First-principles data

## LuAu3As2 in C2/m, at 2.5 GPa
PBEsol results
lattice constant a: 15.50 Å
lattice constant b: 4.244 Å
lattice constant c: 7.284 Å
density: 13.28 g/cm³
mean distance to the nearest neighbour: 2.585 Å
shortest distance from Lu to its first shell of neighbours: 2.805 Å

## SrNi3O4 in Pm-3n, on the lattice of CaNi3O4
PBEsol+DMFT results
largest lasting moment of a d shell in the paramagnet: 1.799 μB
largest instantaneous moment of a d shell: 1.860 μB